| crystal | symmetry | theory | remark | magnetization M [Bohr magnetons per atom] |
|---|---|---|---|---|
| triclinic Hg₂S₂O₆ | P1̄ | rev-vdW-DF2 | - | 0.00 |
| tetragonal Th₂Si (thorium silicide) | I4/mcm | r2SCAN meta-GGA | - | 0.00 |
| monazite VCeO₄ | - | r2SCAN+U | the magnetic order is undecided | 0.17 |
| hexagonal Zr₄Mo₃Re₃Tc₂ intermetallic | P6̄m2 | r2SCAN meta-GGA | - | 0.00 |
| rhombohedral NiCoZrYSb₂ | R3m | r2SCAN meta-GGA | - | 0.00 |
| InSiPS | Cmc21 | r2SCAN+rVV10 | - | 0.00 |
| orthorhombic MgGe (magnesium germanide) | Cmcm | r2SCAN meta-GGA | - | 0.00 |
| Na4Ca(CN2)3 | Im-3m | r2SCAN meta-GGA | - | 0.00 |
| orthorhombic Pd₅Au₇ intermetallic | Immm | r2SCAN meta-GGA | - | 0.00 |
| tetragonal ReSi₂ | - | r2SCAN meta-GGA | - | 0.00 |
| L12 AuCu₃ | - | r2SCAN meta-GGA | - | 0.00 |
| orthorhombic NbNaKOF₅ | Pna2₁ | r2SCAN meta-GGA | - | 0.00 |
| rhombohedral Nd₇Mo₇O₃₀ (neodymium molybdenum oxide) | R3̄ | r2SCAN+U | 4f moments left out; the magnetic order is undecided | 0.07 |
| Ti3Re | Fm-3m | r2SCAN meta-GGA | - | 0.63 |
| YCu2O4 | C2/c | r2SCAN+U | - | 0.00 |
| rhombohedral MoTeO₆ | R3̄ | r2SCAN meta-GGA | - | 0.00 |
| orthorhombic SnNb₂O₆ (tin niobium oxide) | Pbcn | r2SCAN meta-GGA | - | 0.00 |
| tetragonal Be₂PoTe | P4̄m2 | r2SCAN+rVV10 | - | 0.00 |
| tetragonal Ag₂CdSnTe₄ (silver cadmium tin telluride) | I4̄ | r2SCAN meta-GGA | - | 0.00 |
| TlAgZn2As2Se4S2 | I222 | r2SCAN meta-GGA | - | 0.00 |
| cubic Mg₄RhPt₆As₆ (magnesium rhodium platinum arsenide) | Im3̄m | r2SCAN meta-GGA | - | 0.00 |
| CaGe2O5 | Pbam | HSE06 hybrid DFT | - | 0.00 |
| Na3LiBe2F8 | C2/c | DFT (PBEsol) | - | 0.00 |
| rhombohedral AlHfTe₃ (aluminum hafnium telluride) | R3̄ | r2SCAN meta-GGA | - | 0.00 |